Q: What does rev-vdW-DF2 give for the O2/Ir(211) adsorption system?
A: The shortest O–Ir bond length between adsorbate and surface is 1.93 Å and the d(O–O) in the adsorbate is 1.44 Å.